DFT results

TlRe6Se8Cl3 (P-1) by r2SCAN+rVV10 => density 8.24 g/cc, signed distance to the hull of all other phases (positive above) -10 meV atom⁻¹, E_coh 4.88 eV atom⁻¹
D03 LaMg3 by r²SCAN => density 3.35 g/cc, signed distance to the hull of all other phases (positive above) -23 meV atom⁻¹, E_coh 2.42 eV atom⁻¹, electronic density of states at the Fermi level N(EF) 0.47 per eV per atom
BaCdGeTe4 (Ama2) by r2SCAN+rVV10 => density 5.41 g/cc, signed distance to the hull of all other phases (positive above) 19 meV atom⁻¹, E_coh 3.31 eV atom⁻¹
gadolinium lutetium aluminum oxide Gd11LuAl20O48 (F222) by r²SCAN => density 6.04 g/cc, signed distance to the hull of all other phases (positive above) 1 meV atom⁻¹, E_coh 6.73 eV atom⁻¹
Ag8Cu16Sb8Te32Cl (Cm), no spin by r2SCAN+rVV10 => density 6.16 g/cc, E_coh 3.04 eV atom⁻¹, electronic density of states at the Fermi level N(EF) 0.204 per eV per atom
calcium tin sulfide CaSn3S4 (Pm) by r2SCAN+rVV10 => density 4.53 g/cc, signed distance to the hull of all other phases (positive above) 56 meV atom⁻¹, E_coh 4.07 eV atom⁻¹
La5Ge3N (P63/mcm) by r2SCAN+rVV10 => density 6.50 g/cc, signed distance to the hull of all other phases (positive above) 23 meV atom⁻¹, E_coh 5.33 eV atom⁻¹, electronic density of states at the Fermi level N(EF) 0.14 per eV per atom
clinopyroxene NaInGe2O6 by r²SCAN => density 5.01 g/cc, signed distance to the hull of all other phases (positive above) -18 meV atom⁻¹, E_coh 4.74 eV atom⁻¹
Ag16MgBe7Ge8S32 (I-4) by r2SCANh => density 4.43 g/cc, signed distance to the hull of all other phases (positive above) 4 meV atom⁻¹
gallium telluride (R-3m) by vdW-DF3-opt2 => density 5.35 g/cc, signed distance to the hull of all other phases (positive above) 9 meV atom⁻¹; vs expt.: GaTe (monoclinic, C2/m): density 5.44 g/cm³
magnesium mercury cadmium telluride MgHg2CdTe4 (I-42m) by r²SCAN => density 6.22 g/cc, signed distance to the hull of all other phases (positive above) 10 meV atom⁻¹, E_coh 2.10 eV atom⁻¹
actinium gallium nitride AcGaN (P4/nmm) by r²SCAN => density 8.54 g/cc, signed distance to the hull of all other phases (positive above) 152 meV atom⁻¹, E_coh 4.62 eV atom⁻¹, electronic density of states at the Fermi level N(EF) 0.27 per eV per atom